monoclinic Dy2(CN2)3 (100) (C2/m)
functional: r²SCAN+rVV10
remark: 4f levels left out
VBM depth below vacuum: 5.7 eV